Simulation summary

MgHf2Zn2 [P4/mbm, No. 127] by r2SCAN -> atomic volume 19 A^3/atom